willemite-II silicon nitride, neutral Si vacancy (V_Si), 28 atoms per supercell
functional: HSE06
calculated largest energy gap near the Fermi level: 3.153 eV
calculated ε(lowest unoccupied) − ε(highest occupied): 1.408 eV
total magnetization of the cell: 4 μB
maximum local spin moment: 0.521 μB
experimental value: undoped Si3N4 (amorphous): band gap = 5.0 eV (approximate value)

hexagonal ordered Ta₀.₅Nb₀.₅N [P6̄m2], (112̄0) surface plane, 7.4 Å thick
functional: LDA
density of states N(E) averaged over approximately E_F ± 0.2 eV: 0.506 states/eV per atom

tetragonal ordered AlP₀.₂₅As₀.₅Sb₀.₂₅ [P4̄2m], neutral As antisite on the P site (As_P), 64-atom host supercell, chemical potentials taken from the elemental phases
functional: PET-MAD-S 1.6+D3(BJ) (machine-learned potential)
E_f: 0.12 eV

cubic In₂MnO₄ [Fd3̄m], neutral In antisite on the Mn site (In_Mn), 28 atoms per supercell
functional: PBEsol
remark: doubtful: the moment doesn't fit the electron count, so bands are partly filled on this k-mesh
calculated ε(lowest unoccupied) − ε(highest occupied): 0.000 eV

SrCd2P2, (0001) film, about 15 Å thick (on the ordered crystal's own axes), with Zn for the outermost Cd
functional: HSE06@PBE
electron affinity (EA): 4.22 eV

As2S3 [P-1]
functional: PBE+D3(BJ)
heat of formation: -0.19 eV/atom
experimental value: As2S3 (α, orpiment, P21/c): formation enthalpy = -85.8 kJ/mol, or -0.178 eV/atom (298.15 K)

rhombohedral Al₄CoRu [R3̄m]
functional: PBEsol
lattice parameter a: 4.036 Å
lattice parameter c: 19.83 Å
ρ: 4.771 g cm⁻³
average nearest-neighbour interatomic distance: 2.438 Å
minimum distance between any two atoms: 2.409 Å

tetragonal Cl₂ILi₃ [I4/mmm], (100) surface plane, 5.8 Å thick
functional: PBEsol
remark: doubtful: the cell's symmetry or starting geometry may have kept it from a lower structure
electron affinity (EA): 2.06 eV

monoclinic AlClH₆O₄ [C2/c], neutral Cu interstitial (Cuᵢ), 48 atoms per supercell
functional: PBE+U
total magnetization of the cell: 1 μB
maximum local spin moment: 0.178 μB

tetragonal InN₂Y [P4/nmm], (100) surface plane, 3.4 Å thick
functional: PBEsol
E_vac − E_VBM: 3.96 eV

hexagonal NbSe₂ (niobium diselenide) [P6₃/mmc], neutral Se vacancy (V_Se) (site 2 of 2), 36 atoms per supercell
functional: LDA
density of states N(E) averaged over approximately E_F ± 0.4 eV: 0.563 states/eV per atom

h-BN-type magnesium oxide, (112̄0) surface plane, 8.8 Å thick
functional: PBE
calculated lowest direct bandgap: 2.995 eV
experimental value: bulk MgO (Fm-3m): band gap = 7.8 eV (direct)

monoclinic ordered Hf₀.₅Zr₀.₂₅Ti₀.₂₅Si [Pm], As incorporated on the Si sublattice (As_Si) (site 1 of 4), 1 in every 16 substituted
functional: MACE-MPA-0 (machine-learned potential)
substitutional energy: 0.25 eV

rhombohedral AlCdInO₄ [R3m], neutral In antisite on the Cd site (In_Cd), 28-atom host supercell, chemical potentials taken from the elemental phases
functional: MS2
remark: doubtful: it includes the strain energy of another functional's geometry
E_f: -0.65 eV

rhombohedral LiSbTe₂ [R3̄m], (112̄0) surface plane, 4.3 Å thick
functional: PBE+D3(BJ)
remark: doubtful: it includes the strain energy of another functional's geometry
surface energy per unit area: 0.48 J/m2

monoclinic ordered Ge₀.₅SiSn₀.₅C [Cm]
functional: r2SCAN
heat of formation: 0.29 eV/atom

trigonal Te (tellurium) [P3₁21], (0001) surface plane, 6.0 Å thick
functional: r²SCAN+D3(BJ)
E_vac − E_VBM: 5.84 eV
experimental value: Te (P3121): ionisation energy = 4.9 eV (sum of gap and electron affinity)

monoclinic ordered In₀.₆Ga₀.₄As [Cm], (112̄0) surface plane, 4.2 Å thick
functional: PBEsol
surface energy per unit area: 0.46 J/m2

cubic Mn (manganese) [Fm3̄m], neutral lattice vacancy (V_Mn), 27 atoms per supercell
functional: PBE
density of states N(E) averaged over approximately E_F ± 0.4 eV: 1.549 states/eV per atom
degree of spin polarisation around E_F: 1.05 %
total magnetization of the cell: 2.191 μB
maximum local spin moment: 0.503 μB

hexagonal GaS (gallium(II) sulfide) [P6₃mc], 2D sheet, 3-layer-thick film
functional: r²SCAN+rVV10
electron affinity (EA): 3.91 eV

orthorhombic HfN₆NbTi₂Zr₂ [Amm2]
functional: RPBE
density of states N(E) averaged over approximately E_F ± 0.4 eV: 0.417 states/eV per atom
formation energy referenced to the I4mm phases of HfZrTiN₃ and NbZrTiN₃: 4.068 meV/atom

Sc2In2GaN5 [Cm], neutral N interstitial, 30-atom cell
functional: r2SCAN
calculated largest energy gap near the Fermi level: 0.765 eV
calculated ε(lowest unoccupied) − ε(highest occupied): 0.765 eV

monoclinic BiInTe₃ [C2/m]
functional: SevenNet-0+D3(BJ) (machine-learned potential)
volume per atom: 31.8 Å3/atom

orthorhombic Fe₂PdPt [Pmmm], (110) surface plane, 4.3 Å thick
functional: PBEsol
net magnetization: 1.71 μB/atom